Simulation summary

Ba3In2O5Cl2 in I4/mmm | DFT-HSE06 | calculated minimum vertical gap between the valence and conduction bands: 3.96 eV